Ti2Pt3S3Se7 (space group P3m1), at 3 GPa
functional: r2SCAN+D3(BJ)
volume: 19.5 Å³/atom